First-principles data

crystal  space group  system  functional  unit-cell parameter a [angstrom]  lattice parameter c [angstrom]  mean distance between the dopant and its 4 nearest neighbours [angstrom]  ΔV_atom/V_atom [%]
chalcopyrite AgAlS2  I-42d  Ti substituting for Ag, 1 in 10  DFT-r2SCAN  5.725  10.35  2.511  -0.150